Computed values

## BaAl2ZrO6 (P-1), (001) surface
the study of adsorption in HSE06+D4 (starting from r2SCAN's structures) results
E<sub>ads</sub>(F) from HSE06+D4: 2.35 eV

## GaAlO3 (R-3), (0001) surface
the study of adsorption in HSE06+D4 (starting from r2SCAN's structures) results
E<sub>ads</sub>(F) from HSE06+D4: 1.39 eV

## ZnHfO<sub>3</sub>(0001) slab (No. 148)
the study of adsorption in HSE06+D4 (starting from r2SCAN's structures) results
E<sub>ads</sub>(F) from HSE06+D4: 2.48 eV

## HfZrO4 (Pmma), (011) surface
the study of adsorption in HSE06+D4 (starting from r2SCAN's structures) results
E<sub>ads</sub>(F) from HSE06+D4: 1.95 eV

## Ca<sub>6</sub>Lu<sub>2</sub>O<sub>9</sub>(0001) slab (No. 164)
the study of adsorption in HSE06+D4 (starting from r2SCAN's structures) results
E<sub>ads</sub>(F) from HSE06+D4: 2.29 eV

## orthorhombic Cr2Mo3O12 (Pbcn), (100) surface, slab: large
the study of adsorption in HSE06+D4 (starting from r2SCAN's structures) results
E<sub>ads</sub>(F) from HSE06+D4: 1.16 eV

## MgO (Fm-3m), (100) surface
the study of adsorption in HSE06+D4 (starting from r2SCAN's structures) results
E<sub>ads</sub>(F) from HSE06+D4: 1.96 eV

## BaLu<sub>2</sub>O<sub>4</sub>(100) slab (No. 62)
the study of adsorption in HSE06+D4 (starting from r2SCAN's structures) results
E<sub>ads</sub>(F) from HSE06+D4: -0.30 eV

## HfZr<sub>3</sub>O<sub>8</sub>(111) slab (No. 111)
the study of adsorption in HSE06+D4 (starting from r2SCAN's structures) results
remark: on one of two sides that nearly tie
E<sub>ads</sub>(F) from HSE06+D4: 0.82 eV

## BaAl<sub>2</sub>ThO<sub>6</sub>(001) slab (No. 2)
the study of adsorption in HSE06+D4 (starting from r2SCAN's structures) results
E<sub>ads</sub>(F) from HSE06+D4: 2.26 eV